DFT results

InGaZnO4 with an amorphous structure, O atom (bonded to 3 In; 3.59 Å from the defect) at an O vacancy (charge +2; the missing O was bonded to 2 In, 1 Ga and 1 Zn; nearest metals In at 2.3 Å, In at 2.3 Å, Zn at 2.5 Å, Ga at 2.9 Å and Ga at 3.2 Å)
functional: r²SCAN
remark: such values missed their lab check; a learned potential made the glass
electric quadrupole coupling constant C_Q of the O-17 nucleus: 5.36 MHz
EFG asymmetry parameter η: 0.56